Calculated properties

Formula	Space group	Case	Theory	Remark	Result
rupture of the boron–oxygen bond of B(OH)2–OSi(OH)3, a molecular model of borosilicate glass, through H3O⁺-mediated acid hydrolysis in water	-	2 further explicit waters, etchant at 1 mol/L, associative path	LC-ωPBE-D3(BJ)/SMD//B3LYP-D4	this method missed its lab check; probably too high, as the hydronium must stay beside the bond	Gibbs energy change ΔG for forming the prereaction complex from the separated reactants at 25 °C 23.9 kJ/mol; Gibbs free energy of the first transition state (B-O bond formation) relative to the separated reactants at 25 °C 57.3 kJ/mol; ΔG(INT1, adduct) at 25 °C relative to separated reactants 45.9 kJ/mol; G(INT2, adduct) − G(separated reactants) at 25 °C 61.6 kJ/mol; Gibbs free energy change from the isolated reactants to the third transition state (coupled B-O cleavage and H transfer) at 25 °C 63.3 kJ/mol; Gibbs free energy of the product complex relative to the separated reactants at 25 °C 33.9 kJ/mol
(101) surface of α-cristobalite SiO2 with 4.9 Q³ silanols per nm²	-	reaction Al-O-H* + AlMe3 → Al-O-AlMe2* + CH4 (next cycle's ligand exchange; following O-H* + AlMe3 → O-AlMe2* + CH4 and then O-AlMe2* + H2O → O-AlMe(OH)* + CH4 and then O-AlMe(OH)* + H2O → O-Al(OH)2* + CH4; the grafted Al is bonded to one O and one OH of the surface), 1.63 nm² cell	r2SCAN+rVV10	the reference surface relaxed to a lower form; the starting fragment isn't quite the equation's	TS bond length of the new H-C bond 1.44 angstrom; TS bond length of the new Al-O bond 1.88 angstrom; TS bond length of the scissile O-H bond 1.20 angstrom; TS bond length of the scissile Al-C bond 2.11 angstrom; lower limit of the transition-state imaginary vibrational frequency 772 cm-1
isolated slab with 10 metal-atom layers built from bulk ferroelectric Pca21 ZrO2 in the (011) orientation	-	polar axis c, bare	LDA on r2SCAN+rVV10 geometries	not checked against measurements; includes the effect of the field from its faces' net charge; it may have no barrier to the lower form; only metastable	surface excess energy per unit area relative to the parent crystal, averaged over both sides 2.002 J/m^2; energy with respect to the bulk monoclinic (P21/c) phase 512.7 meV per cation
HfZrO4	Pc	F on O's site next to W on Hf's site, polar orthorhombic phase, Hf and Zr in alternate (001) planes, charge +1, spin 1, on the O site with 2 Hf and 1 Zr at a mean 2.11 Å, about C1 symmetry, nucleus: W with 6 O at 2.02 to 2.22 Å and 1 F at 2.14 Å, part of the defect and with the most spin	HSE06	transition-metal guests' couplings missed their lab check; much of the isotropic part may be the PAW potential's error; the PAW potential made test molecules' isotropic parts too large; the orbital term is left out, and may be large; the isotropic part lacks core polarization; in a test radical the isotropic part was over 25% off the all-electron value	isotropic component of the ¹⁸³W hyperfine interaction -190 MHz
silicon-rich amorphous SiN:H network in which H makes up 13% of the atoms (Si52N56H16 cell)	-	reaction Si-H + HBr → Si-Br + H2 of one molecule with one Si-H bond, at one 1.49 Å bond picked as typical, with the attacked Si bonded to 2 H and 2 N, and the leaving H to 1 Si	PBE0-D3(BJ) on r2SCAN+rVV10 geometries	the same calculation in r2SCAN+rVV10 missed its lab check on reaction energies; the glass is a bond-switching model	reaction energy E_rxn (w.r.t. the isolated molecule and bare glass, by-product outgassed, negative if downhill) -0.60 eV
β-Ga2O3	-	S substituting for O, threefold (two octahedral Ga neighbors) O site, charge +2, S relaxed off the site, no free-carrier scattering, 1e20 defects/cm³, averaged over directions	PBEsol (partly with r2SCAN force constants) + T-matrix and Boltzmann transport	the same calculation in r2SCAN missed its lab check on dopants that give free carriers; the defect's scattering is probably a little low	LTC at 300 K with the defect modelled solely by changes in interatomic force constants 13.5 W/m-K
HfSiO4	I41/amd, #141	N substituting for O complexed with a Si-on-Hf antisite defect, charge 0, Cs symmetry, atom: the defect's N, with 2 Si and 1 Hf as neighbours	r2SCAN	may depend on the cell's size and k-points	ωE (stiffest axis, all other atoms clamped) 776 cm-1; Einstein wavenumber along the intermediate principal axis (all other atoms fixed) 421 cm-1; lowest principal Einstein frequency of the atom with the rest of the lattice held fixed 413 cm-1
a-GaZnO (Ga:Zn = 5:1)	-	O atom (bonded to 3 Ga at 1.86 to 1.89 Å), defect-free, quenched sample 8	r2SCAN with semicore states	such values missed their lab check; a learned potential made the glass	¹⁷O QCC (C_Q) 5.58 MHz
a-InZnO (In:Zn = 1:3)	-	Zn atom (bonded to 4 O; 3.63 Å from the defect) at an O vacancy (charge +2; the missing O was bonded to 4 Zn; nearest metals Zn at 1.8 Å, Zn at 1.9 Å, Zn at 2.0 Å, Zn at 2.1 Å and Zn at 3.0 Å)	r2SCAN	such values missed their lab check; a learned potential made the glass; the sign means little, as η is near 1	⁶⁷Zn NMR quadrupolar coupling parameter C_Q 17.3 MHz; asymmetry ηQ of the quadrupole coupling tensor 0.94
the reaction AlH(CH3)2Cl* + Cu* → Al(CH3)2Cl* + CuH* on Al/Cu-terminated θ-CuAl2(101)	-	-	harmonic transition-state theory on RPBE//rev-vdW-DF2	a bond is so stretched that an adsorbate may be little more than its pieces; the saddle has no imaginary mode on a rigid slab	log10 of the forward reaction rate per site in s⁻¹ at unit coverages and 200 °C 8.6; log10 of the forward reaction rate per site in s⁻¹ at unit coverages and 300 °C 9.3; log10 of the forward reaction rate per site in s⁻¹ at unit coverages and 400 °C 9.8
clean (10-10) surface of GaN	-	Mo atom (bonded to 6 F, and to N of the surface) of intact adsorbed MoF6, coverage 1.01 per nm²	r2SCAN+rVV10	-	d_min(Mo–F) 1.82 angstrom; max. Mo-F bond distance 2.12 angstrom; adsorbate–surface Mo–N bond length 1.87 angstrom; height h above the top non-H atom of the adsorbate-free slab 1.9 angstrom
a-InZnO (In:Zn = 1:2)	-	O atom (bonded to 2 In and 2 Zn; 2.80 Å from the defect) at an O vacancy holding one H (charge +1; as H on metal; the missing O was bonded to 3 In and 2 Zn; nearest metals Zn at 1.9 Å, In at 2.1 Å, In at 2.5 Å, In at 2.7 Å and Zn at 2.7 Å)	r2SCAN	not checked against measurements; a learned potential made the glass; without the cell's charged background, about 0.2 eV higher per unit of positive charge; with the core hole its sign may differ	O 1s binding energy shift in the initial-state approximation, relative to the O mean in the pristine film 0.02 eV; initial-state ΔBE(O 1s) vs. the same atom without the defect 0.06 eV
Si2CN4	Aea2, #41	La substituting for C	HSE06	-	r_min(La–N), charge state q = 0 2.12 angstrom; off-centre displacement of the La atom at charge 0 1.83 angstrom; r_min(La–N), charge state q = -1 2.06 angstrom; off-centre displacement of the La atom at charge -1 1.73 angstrom; r_min(La–N), charge state q = -2 2.11 angstrom; off-centre displacement of the La atom at charge -2 1.83 angstrom
AlH3(N(CH3)3) adsorbed on Al-terminated Al3Ti(110) precovered with 3.6 N(CH3)2 per nm²	-	1.4 nm² cell	rev-vdW-DF2	an adsorbed state may be short-lived; it may split as it lands	d(Al–N) in the adsorbate 2.06 angstrom; d(C–N) in the adsorbate 1.48 angstrom; d(Al–H) in the adsorbate 1.61 angstrom
hexagonal La2O3	P-3m1	Si on La's site next to Sr on La's site, charge +1, spin 1/2, about C1 symmetry	PBEsol on HSE06 geometries	a lower, rearranged state exists	integrated spin density summed over all La sites -0.01 electrons; integrated spin density summed over all O sites 1.00 electrons; integrated spin density summed over all Si sites 0.00 electrons; integrated spin density summed over all Sr sites 0.00 electrons
RhSi	P213, #198	B20 structure, in tension along [111], other stresses relaxed	r2SCAN	-	transverse strain along [2-1-1] at 1% tensile strain -0.3 %; transverse strain along [2-1-1] at 2.5% tensile strain -0.8 %; transverse strain along [2-1-1] at 5% tensile strain -1.5 %; transverse strain along [2-1-1] at 7.5% tensile strain -2.2 %; transverse strain along [2-1-1] at 10% tensile strain -2.9 %; transverse strain along [2-1-1] at 12.5% tensile strain -3.4 %
wet-etch step in which aqueous OH⁻ cleaves SiH(OH)2-H at the Si-H bond	-	3 further explicit waters, etchant at 1 mol/L, associative path	B3LYP-D4/C-PCM	this method missed its lab check	Gibbs free energy rise ΔG (25 °C, between the two barrier-defining points of ωB97M-V) 58.6 kJ/mol
amorphous In-Ga-Zn-O (In:Ga:Zn = 3:2:1)	-	Zn atom (bonded to 5 O at 2.02 to 2.21 Å), defect-free, quenched sample 5	r2SCAN with semicore states	such values missed their lab check; a learned potential made the glass	⁶⁷Zn NMR quadrupolar coupling parameter C_Q 21.4 MHz
Nb	Im-3m, #229	freestanding (110) thin film (t = 0.7 nm), 3 atomic layers, with 6.4 H atoms/nm² adsorbed in an ordered layer on the top face, 300 K, current along [1-1-1]	PBEsol on rescaled r2SCAN geometries	not checked against measurements	G_ball/W 10.5 G₀/nm; ballistic conductance normalised to cross-sectional area 1.17 ×10¹⁵ S/m²; per-area ballistic conductance ratio (G/A)/(G/A)_bulk 0.609; σ/σ_bulk (same constant τ) 0.453; ballistic conductance normalized to the clean-film value in the same crystallographic direction 0.765
wet-etch step in which aqueous F⁻ breaks the Sn-O bond of the SnO cluster model Sn(OH)-OSnOH	-	3 further explicit waters, etchant at 1 mol/L, a path on which the metal first binds the new group	B3LYP-D4/C-PCM	this method missed its lab check; the metal has fewer neighbors than in many solids, so may react far more easily than its film; the metal may hold too few waters; ωB97M-V's barriers on metals are below measured ones; forms with a further bridge, which can be much lower, were left out	Gibbs free energy rise ΔG (25 °C, between the two barrier-defining points of ωB97M-V) 33.7 kJ/mol
Mo(110) (clean surface)	-	surface Mo atom (bonded to 10 Mo, and to Ge of the adsorbate; level with the adsorbate-free surface's top heavy atom) beside reacted GeCl4 (split into Ge (on Mo) and 4 × Cl (on Mo)), coverage 0.89 per nm²	r2SCAN on r2SCAN+rVV10 geometries	other products may be lower	ground-state QTAIM charge of Mo 0.03 e; Mo Bader charge (core-hole state, incl. hole charge) -0.44 e
Ti diffusion along the coincidence interface of Ru(0001) with Ta-terminated WC-type TaN(0001)	-	matched at 16:13 surface cells, rotated by 13.9°, TaN strained by 2.2% and 2.2%	RPBE	the same calculation in r2SCAN missed its lab check; an idealized interface	segregation energy referenced to the solute's lowest-energy site in bulk Ru (negative values favor segregation) -0.20 eV
4-atom aluminum nucleus on the clean RuO2(110) surface	-	lowest form found, unreacted with the surface	r2SCAN+rVV10	this method missed its lab check; a larger cell may hold a lower, longer shape; rests on an intact structure that is metastable against reacting with the surface; the slab's magnetism may be an artefact	island binding energy per atom with respect to well-separated adatoms (> 0 if bound) -0.03 eV; reaction energy for cluster(N) → cluster(N−1) + isolated adatom, all adsorbed 0.02 eV; formation energy per atom with respect to bulk metal -1.18 eV; average energy per atom needed to remove all atoms of the cluster from the surface to vacuum as free atoms 4.92 eV; reaction energy for dissociation into adsorbed fragments of 2 and 2 atoms -1.39 eV
alpha-Al2O3	-	Re substituting for Al, net spin 3 μB at charge +1 and 2 μB at charge 0	r2SCAN	from an extrapolated curve; such barriers missed their lab check, and real ones can be far lower	classical electron capture barrier at charge +1 from the configuration coordinate diagram 1.05 eV